Computed values

Crystal; Symmetry; Case; Theory; γ_surf [J/m^2]
V5Ge3; I4/mcm; (111) surface; DFT (r2SCAN); 1.92